First-principles data

formula & symmetry & system & functional & remark & result & lab value \\
\hline
Ca$_{2}$SiN$_{2}$Cl$_{2}$ & No. 12 & 2 GPa & PBEsol & - & calculated band gap 2.85 eV & - \\
Co$_{3}$RhAl$_{4}$ & No. 229 & - & r2SCAN & - & density of states within about 0.2 eV of the Fermi level 0.335 states/eV per atom & - \\
shandite-type Ni$_{3}$Tl$_{2}$S$_{2}$ & - & - & PBEsol & - & volume 16.6 Å³/atom & - \\
BaCa$_{2}$P$_{2}$ & No. 36 & - & MACE-MPA-0 (machine-learned potential) & - & volume 29.1 Å³/atom & - \\
CsAgMgSe$_{2}$ & No. 115 & - & GW (G₀W₀@PBE) & - & calculated band gap 1.01 eV & - \\
TaV$_{4}$Mo & No. 216 & - & PBEsol & - & calculated band gap 0.00 eV & - \\
4H-SiC & No. 186 & - & PBEsol & - & calculated smallest direct gap 3.239 eV & SiC (cubic, F-43m): smallest direct gap 6.0 eV (300 K) \\
hexagonal Gd2O3 & P-3m1 & -4.5% uniaxial strain along [1-100] & PBE & - & magnetic moment 2.80 μB/atom & - \\
TiCu & No. 129 & (001)-plane biaxial strain: -4.5% & LDA & - & lattice constant a 2.906 Å; lattice constant c 6.177 Å; density 7.095 g/cm³; mean distance to the nearest neighbour 2.504 Å; shortest distance from Cu to its first shell of neighbours 2.438 Å; longest distance from Cu to its first shell of neighbours 2.857 Å & unstrained TiCu (amorphous): density 6.25 g/cm³; unstrained TiCu (γ, B11, P4/nmm): a = 3.11, c = 5.89 Å \\
HfWCSn & No. 160 & - & PBE & doubtful: it includes the strain energy of another functional's geometry & formation energy -0.25 eV/atom & - \\
Au$_{3}$Pb & No. 59 & - & PBEsol & - & density of states within about 0.2 eV of the Fermi level 0.292 states/eV per atom & - \\
GeSi$_{4}$C$_{5}$ & No. 160 & 10 GPa & PBEsol & - & lattice constant a 2.948 Å; lattice constant c 41.56 Å; density 3.902 g/cm³; mean distance to the nearest neighbour 1.809 Å; shortest distance from Ge to its first shell of neighbours 1.873 Å; longest distance from Ge to its first shell of neighbours 1.873 Å & - \\
TiSi & No. 65 & - & optB88-vdW & - & density of states within about 0.2 eV of the Fermi level 0.595 states/eV per atom & - \\
Fe$_{5}$SnN$_{6}$ & No. 12 & - & PET-OMat-S (machine-learned potential) & - & volume 9.2 Å³/atom & - \\
RuCo$_{2}$NiSi$_{4}$ & No. 166 & - & PBE & - & density of states within about 0.2 eV of the Fermi level 0.391 states/eV per atom & - \\
Pb2SnTiO6 & Fm-3m & -0.75% biaxial strain in the (001) plane & PBEsol & - & calculated smallest direct gap 2.544 eV & - \\
HfMo$_{2}$N$_{3}$ & No. 194 & (11$\bar{2}$0)-plane biaxial strain: +2% & r²SCAN+rVV10 & - & density of states within about 0.4 eV of the Fermi level 0.340 states/eV per atom & - \\
PbNdZnTaO$_{6}$ & No. 216 & - & SevenNet-l3i5 (machine-learned potential) & - & volume 13.2 Å³/atom & - \\
KScZr$_{2}$O$_{6}$ & No. 123 & - & PBE & - & density 4.368 g/cm³; mean distance to the nearest neighbour 2.200 Å; lattice constant a 4.084 Å; lattice constant c 8.262 Å; mean distance from the Sc site to its 12 nearest neighbours 2.718 Å & - \\
Mn$_{2}$SeTe & No. 115 & - & PBE & not the ground state; doubtful & density of states within about 0.2 eV of the Fermi level 0.192 states/eV per atom; spin polarisation near the Fermi level -26.07 % & - \\
Bi$_{4}$Te$_{3}$SSe$_{2}$ & No. 6 & - & PBE+D3(BJ) & - & volume 30.5 Å³/atom & - \\
cubic SrF$_{2}$ & - & - & HSE06@PBE & - & calculated band gap 9.11 eV & - \\
NaCl-type HfC & - & - & PBE & - & Poisson's ratio (Hill average) 0.196; longitudinal speed of sound in a polycrystal 6.201 km/s; transverse speed of sound in a polycrystal 3.811 km/s; elastic Debye temperature 538.9 K & Poisson's ratio 0.18 (298 K), Debye temperature 549 K (calorimetric, per gram-atom basis, average or preferred value, low-temperature heat capacity) \\
Sc$_{5}$Al$_{2}$P$_{7}$ & No. 12 & (010)-plane biaxial strain: +2% & r2SCAN & - & density of states within about 0.4 eV of the Fermi level 0.110 states/eV per atom; energy relative to the unstrained cell 9.882 meV/atom; mean in-plane stress, positive in tension 4.235 GPa & - \\